Calculated properties

When a Ti interstitial (Ti_i) in wurtzite gallium mononitride (charge +3, spin 1/2, about Cs symmetry, nucleus: Ga with 4 N at 1.94 to 2.00 Å, 3.64 Å from the atom with the most spin, mean of 2 alike) is calculated with r²SCAN on HSE06 geometries (remark: the isotropic part lacks core polarization; in a test radical the isotropic part was over 25% off the all-electron value), the ⁶⁹Ga isotropic hyperfine coupling is 15.3 MHz and the ⁶⁹Ga anisotropic hyperfine parameter b (A∥ = a + 2b) is 0.97 MHz.
We ran DD-PBE0 on HSE06 geometries on a Zn atom occupying a Ga lattice site (Zn_Ga) in β-gallium sesquioxide (C2/m, no. 12) (charge 0, spin 1/2, on the Ga site with 4 O at a mean 1.84 Å, about Cs symmetry, nucleus: Ga with 6 O at 1.94 to 2.09 Å, 3.71 Å from the atom with the most spin) (remark: the isotropic part lacks core polarization) and found that its ⁶⁹Ga isotropic hyperfine coupling is -3.09 MHz and its ⁶⁹Ga anisotropic hyperfine parameter b (A∥ = a + 2b) is 0.33 MHz.
We ran PBEsol on HSE06 geometries on Sn on In's site next to a vacancy of In in InGaZnO4 (P2/m) (Ga and Zn ordered in rows, charge -1, spin 1/2, on the In site with 6 O at a mean 2.19 Å and the In site with 6 O at a mean 2.19 Å, about C1 symmetry, nucleus: Ga with 5 O at 1.87 to 2.16 Å, 4.8 Å from the atom with the most spin) (remark: the isotropic part lacks core polarization) and found that its ⁶⁹Ga isotropic hyperfine coupling is -9.29 MHz and its ⁶⁹Ga anisotropic hyperfine parameter b (A∥ = a + 2b) is 0.40 MHz.